DFT results

According to LAK ΔSCF on r2SCAN geometries, an In atom (with a share of the trapped electrons; neighbours O at 2.09, 2.18, 2.23 and 2.28 Å; nearest metal Zn at 2.81 Å; 1.86 Å from the defect) at an O vacancy (charge 0; the missing O was bonded to 2 In and 1 Zn; nearest metals Zn at 1.6 Å, In at 1.9 Å, In at 1.9 Å, Ga at 3.3 Å and Zn at 3.6 Å) in amorphous InGaZnO4 quenched at 3 K/ps (remark: not checked against measurements; a learned potential made the glass) has an In 3d core-level shift (CLS) from the mean In binding energy in the pristine film of -0.06 eV.
At the r2SCAN+rVV10 level, a slab model of the tetragonal HfO2 (101) surface (P42/nmc, free-standing, 3 cation layers) (indexed with a = 3.6 Å, b = 3.6 Å, c = 5.2 Å, no adsorbates) (remark: the same calculation in HSE06 missed its lab check; the k-mesh can miss a band edge) shows an ionisation potential from the bulk valence band maximum averaged over the two faces of 7.70 eV.
According to rev-vdW-DF2 on r2SCAN+rVV10 geometries, one Ar atom in amorphous-phase SiO2 (lowest-energy interstitial site of one cell, centre 3.56 Å from the nearest pristine host atom, shortest contact with the host Ar···O 3.56 Å) (remark: not checked against measurements; a learned potential made the glass) has an insertion energy (from the gas phase, negative when bound) of -0.28 eV.
At the detailed balance with unit sticking on r2SCAN+rVV10//rev-vdW-DF2 level, cyclo[CH(CH(CH3)2)CH2CH2CH(CH3)CH2CH2] adsorbed on Ru(0001) (remark: the same calculation in rev-vdW-DF2 missed its lab check on binding energies) shows a base-10 logarithm of the desorption rate constant in s⁻¹ at 200 °C of 1.7, a base-10 logarithm of the desorption rate constant in s⁻¹ at 300 °C of 4.4 and a base-10 logarithm of the desorption rate constant in s⁻¹ at 400 °C of 6.2.